Calculated properties

crystal, space group, theory, formation energy [eV/atom], observed
sodium cobalt titanium oxide (NaCoTiO4), P2_1/m, r2SCAN+U, -2.27, -
Ca4OCl6, P63mc, r2SCAN+rVV10, -2.93, -
2H-PbI2, -, vdW-DF-cx, -0.61, formation enthalpy -178 kJ/mol (trigonal)
rhodium aluminum boride (RhAl2B), P6_3/mmc, PBE, -0.22, -
NbHfSCl7, C2, r2SCAN+rVV10, -1.76, -
Ni4Zn3Ga, P4/mmm, r2SCAN, -0.29, -
Nb3B4As, P-6m2, r2SCAN, -0.76, -
NaRhC2N2, Cm, r2SCAN, -0.15, -
S2F9As, P1, r2SCAN+D4, -1.82, -
cesium manganese bromide (Cs2MnBr6), Fm-3m, PBE, -1.20, -
aluminum niobium oxide (AlNbO4), F-43m, PBE, -2.80, -
CsTaP2O8, R-3, r2SCAN, -2.68, -